{"compound": "LiAg5F6", "space_group": "No. 12", "method": "r²SCAN", "E_form [eV atom⁻¹]": -1.47}